Calculated properties

TaCoCa2O6 (P21/m) by r2SCAN+U (remark: without LO-TO splitting) → highest Γ-point phonon frequency 879 cm-1